{"compound": "B2 AlSc", "system": "+4.5% (111) biaxial strain", "method": "PET-OMAD-S (machine-learned potential)", "strain energy per atom [meV per atom]": 42.79, "average in-plane normal stress (+ tensile, − compressive) [GPa]": 7.377}
{"compound": "Y2Re4SiGeC2", "space_group": "Amm2", "system": "-3.6% biaxial strain in the (001) plane, other dimensions held", "method": "r²SCAN", "remark": "doubtful", "strain energy per atom [meV per atom]": 67.11}
{"compound": "orthorhombic AsNbSe₄", "space_group": "Cmmm, #65", "method": "PBE", "volumetric mass density [g/cm3]": 5.322, "average nearest-neighbour interatomic distance [Å]": 2.593, "unit-cell edge length a [Å]": 8.920, "b lattice parameter [Å]": 9.110, "unit-cell edge length c [Å]": 3.714, "mean distance d_avg of the 6 nearest atoms from the As site [Å]": 2.678}
{"compound": "hexagonal NbS₂Te₂W", "space_group": "P6̄m2, #187", "system": "shear strain of +1.8% between the [112̄0] and [11̄00] directions", "method": "PBE+D3(BJ)", "average nearest-neighbour interatomic distance [Å]": 2.595, "smallest first-neighbour distance of sulfur [Å]": 2.478, "maximum first-shell S–neighbour separation r_max [Å]": 2.491}
{"compound": "tetragonal AlBIn₂N₄", "space_group": "I4̄, #82", "system": "+2% (001) biaxial strain", "method": "r²SCAN", "V/N [Å³ per atom]": 11.3}
{"compound": "SSeTi", "system": "2D slab, in the unit cell of HfSSe", "method": "LDA", "computed minimum direct band gap [eV]": 0.169}
{"compound": "CrGeTe₃", "system": "2D slab", "method": "PBEsol", "computed electronic band gap [eV]": 0.18}
{"compound": "trigonal Cs₄Cu₆Te₅", "space_group": "P31m, #157", "system": "+1.6% (112̄0) biaxial strain", "method": "PBE", "V/N [Å³ per atom]": 41.4}
{"compound": "Li4SrCS", "space_group": "P-6m2", "method": "LAK", "directionally averaged hole effective mass (harmonic mean) [m_e]": 0.745}
{"compound": "orthorhombic As₂La", "space_group": "Cmce, #64", "method": "PBEsol", "volumetric mass density [g/cm3]": 6.626, "average nearest-neighbour interatomic distance [Å]": 2.743, "unit-cell edge length a [Å]": 5.826, "b lattice parameter [Å]": 5.678, "unit-cell edge length c [Å]": 17.50, "average distance from the As site to its first coordination shell [Å]": 3.210, "expt.": "As2La (high-temperature As2La type (above 750 C), C2/c): density = 6.389 g/cm³ (B2/b setting, gamma = 135.16 deg, X-ray diffraction)"}
{"compound": "defect chalcopyrite Al₂CdS₄", "space_group": "I4̄, #82", "system": "-1.2% (110) biaxial strain", "method": "r²SCAN", "conduction-band effective mass [m_e]": 0.30}
{"compound": "orthorhombic ZnSiN2", "space_group": "Pna21", "system": "+2% biaxial strain in the (010) plane, other dimensions held", "method": "PBE", "remark": "without LO-TO splitting", "highest phonon wavenumber at q = 0 (without LO–TO splitting) [cm-1]": 870}
{"compound": "orthorhombic O₆PbSrZr₂", "space_group": "Pmm2, #25", "system": "in the unit cell of CaPbZr₂O₆", "method": "PBE", "remark": "doubtful", "conduction-band effective mass [m_e]": 0.98}
{"compound": "orthorhombic Ru₃Si₃VZr₂", "space_group": "Amm2, #38", "system": "uniaxially strained by -1.5% along [100]", "method": "PET-OMat-S (machine-learned potential)", "strain energy per atom [meV per atom]": 1.781, "axial stress under uniaxial loading (tensile positive) [GPa]": -2.475}
{"compound": "rhombohedral C₄HfNb₂Ta", "space_group": "R3m, #160", "method": "LAK", "density of states within about 0.2 eV of the Fermi energy [states/eV per atom]": 0.279}
{"compound": "cubic BN", "space_group": "F4̄3m, #216", "system": "uniaxially strained by -3% along [111]", "method": "PBEsol", "strain energy per atom [meV per atom]": 17.96, "axial stress under uniaxial loading (tensile positive) [GPa]": -32.05}
{"compound": "cubic NiO₆Pb₂W", "space_group": "Fm3̄m, #225", "method": "PBEsol", "magnetic moment [μ_B/atom]": 0.20}
{"compound": "cubic Li₄NaRb₃S₄", "space_group": "P4̄3m, #215", "method": "PET-OMAD-S+D3(BJ) (machine-learned potential)", "remark": "without LO-TO splitting", "highest phonon wavenumber at q = 0 (without LO–TO splitting) [cm-1]": 272}
{"compound": "orthorhombic Ni₃Pd₂PtSi₃", "space_group": "Amm2, #38", "system": "shear strain of +2.25% between the [010] and [001] directions", "method": "PBE", "density of states within about 0.2 eV of the Fermi energy [states/eV per atom]": 0.252, "strain energy per atom [meV per atom]": 1.202, "shear stress [GPa]": 1.358}
{"compound": "rock-salt NTi", "space_group": "Fm3̄m, #225", "method": "PBE", "E_form [eV per atom]": -1.75, "expt.": "formation enthalpy = -336 kJ/mol (NaCl type, 298 K)"}
{"compound": "LuOs2Si2", "space_group": "I4/mmm", "system": "-1.5% biaxial strain in the (100) plane", "method": "PBEsol", "density of states within about 0.2 eV of the Fermi energy [states/eV per atom]": 0.568, "strain energy per atom [meV per atom]": 7.722, "average in-plane normal stress (+ tensile, − compressive) [GPa]": -5.185}
{"compound": "trigonal AlAsIn₅P₅", "space_group": "P3m1, #156", "system": "uniaxially strained by +0.8% along [11̄00]", "method": "PBEsol", "computed minimum direct band gap [eV]": 0.417}
{"compound": "ZnSnO2", "space_group": "P4mm", "method": "PBE+D3(BJ)", "V/N [Å³ per atom]": 16.8}
{"compound": "CuPt-ordered GaInP₂", "method": "WC", "computed electronic band gap [eV]": 0.63, "expt.": "band gap = 1.85 eV (CuPt-ordered, 298 K, ordered alloy, smallest gap observed)"}